Computed values

Calculations on In4NAs3 [Amm2, No. 38] with DFT (r2SCAN) yield a density of states within about 0.2 eV of the Fermi energy of 0.124 states/eV per atom.
With HSE12s, we obtain for MgTiPtCu [F-43m] a density of states within about 0.2 eV of the Fermi energy of 0.614 states/eV per atom and an average Fermi velocity of 4.106 10⁵ m/s.
Calculations on YCa2S3 [P-3m1, No. 164] with hybrid DFT (HSE06) yield a density of states within about 0.2 eV of the Fermi energy of 0.199 states/eV per atom.
Calculations on Ti2HfC2 [R-3m, No. 166] with WC yield a density of states within about 0.2 eV of the Fermi energy of 0.569 states/eV per atom.
Calculations on CoPt2Sn [P4/mmm] with DFT-LDA (remark: not the ground state) yield a density of states within about 0.2 eV of the Fermi energy of 0.864 states/eV per atom, an average Fermi velocity of 1.948 10⁵ m/s, a spin polarization near the Fermi level of -34.58 % and a maximum local spin moment of 0.728 Bohr magnetons.
With DFT (PBEsol), we obtain for Cu3Se2 [R32, No. 155] a density of states within about 0.2 eV of the Fermi energy of 0.809 states/eV per atom, a Hill shear modulus of 22.95 GPa, a Hill-averaged Young's modulus of 63.19 GPa, an elastic modulus C11 of 121.3 GPa, an elastic modulus C12 of 66.39 GPa and an elastic modulus C13 of 71.00 GPa.
With mBEEF, we obtain for W2V2Si3Ge [Pm] a density of states within about 0.2 eV of the Fermi energy of 0.577 states/eV per atom.
With hybrid DFT (HSE06), we obtain for AlCu5Ag2 [I4/mmm, No. 139] (with the lattice vectors of Ag2Zn5Al) a density of states within about 0.2 eV of the Fermi energy of 0.186 states/eV per atom.
With LAK, we obtain for LaHfNi2Ge2 [P-3m1] a density of states within about 0.2 eV of the Fermi energy of 0.519 states/eV per atom.
Calculations on AlZn2MgCa [I-4m2, No. 119] with rVV10 yield a density of states within about 0.2 eV of the Fermi energy of 0.507 states/eV per atom.
Calculations on RhZr2Mg [P4mm, No. 99] with rSCAN yield a density of states within about 0.2 eV of the Fermi energy of 0.469 states/eV per atom and an average Fermi velocity of 4.208 10⁵ m/s.
Calculations on Mn2FeGa [F-43m] (-2% biaxial strain in the (001) plane) with PBEsol+SOC yield a density of states within about 0.2 eV of the Fermi energy of 1.573 states/eV per atom, a maximum local spin moment of 2.021 Bohr magnetons and a magnitude of the largest atomic orbital magnetic moment of 0.067 Bohr magnetons.
Calculations on Li2Al [Cmcm] with DFT (PBEsol) yield a density of states within about 0.2 eV of the Fermi energy of 0.262 states/eV per atom.
With DFT (r2SCAN), we obtain for Ga2ZnAuSr [I-4m2, No. 119] a density of states within about 0.2 eV of the Fermi energy of 0.407 states/eV per atom, a polarization-averaged intraband plasma energy of 5.951 eV, a bare in-plane plasma frequency ωp,ab of 5.819 eV, a free-carrier plasma energy in the c direction of 6.207 eV, a product of resistivity and electron mean free path, averaged over directions of 12.15 10⁻¹⁶ Ω m² and a bulk resistivity × MFP, basal plane of 11.78 10⁻¹⁶ Ω m².
Calculations on Zn8Ni [I4/mmm, No. 139] (with the lattice vectors of NiAg8) with DFT-LDA yield a density of states within about 0.2 eV of the Fermi energy of 0.433 states/eV per atom.
With DFT (r2SCAN), we obtain for Al3GaNb2 [R-3m, No. 166] a density of states within about 0.2 eV of the Fermi energy of 0.542 states/eV per atom.
Calculations on SnCu2Te3 [Imm2, No. 44] (at 6 GPa) with DFT (PBEsol) yield a density of states within about 0.2 eV of the Fermi energy of 0.108 states/eV per atom.
Calculations on Cs2AuCdI [P4/nmm] (at 6 GPa) with PBEsol+D3 (remark: doubtful) yield a density of states within about 0.2 eV of the Fermi energy of 0.187 states/eV per atom.
Calculations on CMo2 [P-3m1, No. 164] with r²SCAN+rVV10 yield a density of states within about 0.2 eV of the Fermi energy of 0.462 states/eV per atom and an average Fermi velocity of 6.562 10⁵ m/s.
With hybrid DFT (HSE06), we obtain for HfCo2Si2 [I4/mmm, No. 139] (-1.5% isotropic strain within the (100) plane) a density of states within about 0.2 eV of the Fermi energy of 0.283 states/eV per atom, an E(ε) − E(0) of 7.217 meV/atom and a mean in-plane normal stress in the tension-positive convention of -6.264 GPa.
With DFT-LDA, we obtain for 1T-NbSe2 [P-3m1] (+5.4% shear strain between [11-20] and [0001]) a density of states within about 0.2 eV of the Fermi energy of 0.641 states/eV per atom and an average Fermi velocity of 4.333 10⁵ m/s.
Calculations on AlZnY2 [Fm-3m, No. 225] with WC yield a density of states within about 0.2 eV of the Fermi energy of 0.642 states/eV per atom and an average Fermi velocity of 3.611 10⁵ m/s.
With OFR2, we obtain for V2TaC [P6_3/mmc, No. 194] a density of states within about 0.2 eV of the Fermi energy of 1.045 states/eV per atom.
Calculations on Nb2Mo2CN3 [P3m1] with hybrid DFT (HSE06) yield a density of states within about 0.2 eV of the Fermi energy of 0.223 states/eV per atom.
Calculations on Sn2S2SeTe [P3m1, No. 156] ([1-100] axis strained uniaxially by +1%) with MS0 yield a density of states within about 0.2 eV of the Fermi energy of 0.185 states/eV per atom.
With HISS, we obtain for In5N2AsSb2 [Cm, No. 8] a density of states within about 0.2 eV of the Fermi energy of 0.081 states/eV per atom.
Calculations on Zn2AgMg [I4/mmm, No. 139] with hybrid DFT (HSE06) yield a density of states within about 0.2 eV of the Fermi energy of 0.230 states/eV per atom, an average Fermi velocity of 11.36 10⁵ m/s, a Hill shear modulus of 21.71 GPa, a Hill-averaged Young's modulus of 58.75 GPa, an elastic modulus C11 of 80.95 GPa and an elastic modulus C12 of 61.57 GPa.
Calculations on Zr2N [P4_2/mnm, No. 136] with HISS yield a density of states within about 0.2 eV of the Fermi energy of 0.360 states/eV per atom.
With N12, we obtain for Hf2CuGa [Amm2] a density of states within about 0.2 eV of the Fermi energy of 0.876 states/eV per atom and an average Fermi velocity of 3.425 10⁵ m/s.
With hybrid DFT (HSE06), we obtain for CuNiPtSc [Pmmm, No. 47] a density of states within about 0.2 eV of the Fermi energy of 0.196 states/eV per atom and an average Fermi velocity of 5.018 10⁵ m/s.
Calculations on NiPdZn2As2 [P-4m2] with BEEF-vdW yield a density of states within about 0.2 eV of the Fermi energy of 0.369 states/eV per atom, a Hill shear modulus of 24.08 GPa, a Hill-averaged Young's modulus of 66.63 GPa, an elastic modulus C11 of 131.3 GPa, an elastic modulus C12 of 67.16 GPa and an elastic modulus C13 of 85.08 GPa.
Calculations on AlZnSc2 [Fm-3m, No. 225] with LAK yield a density of states within about 0.2 eV of the Fermi energy of 0.546 states/eV per atom and an average Fermi velocity of 4.081 10⁵ m/s.